Calculated properties

Formula; Symmetry; Case; Functional; Remark; Energy relative to the fcc structure [meV/atom]
hcp Ag; P63/mmc; started as hcp; r2SCAN; doubtful: it includes the strain energy of another functional's geometry; -1.11